Computed values

[r2SCAN+DMFT at 600 K with a fixed double counting] strontium iron ruthenium silicide (Sr2Fe3RuSi4) (space group No. 129), double counting: fixed, bands: r2scan, kelvin: 600: magnetic-ion character at the poorer band edge in DMFT, set to 0 if gapless or if a wide band determines the gap = 0.00 %
[r2SCAN+rVV10] strontium tin oxide (SrSnO2) (space group No. 61): mean atomic volume = 18.1 Å3/atom
[DFT-r2SCAN] intermetallic Mo3Mn(110) surface (space group No. 123): work function = 4.56 eV
[DFT-r2SCAN] calcium gallium arsenide (Ca4Ga5As) (space group No. 11): formation energy from the elements = -0.76 eV per atom
[r2SCAN+U] Ni1 O6 Si1 Y2 (space group No. 14): ρ = 4.87 g/cm3, energy relative to competing phases = 56 meV atom⁻¹
[r2SCAN+rVV10] ordered In0.5Ga0.5Sb0.5As0.5(11-20) surface (space group No. 156): E_surf = 0.37 J m⁻²
[DFT-r2SCAN] D019 Fe3Sn (space group P63/mmc), (10-10) surface: E_surf = 1.18 J m⁻²
[DFT-r2SCAN] gamma-Ca2SiO4 (space group Pnma), (121) surface: E_surf = 1.19 J m⁻²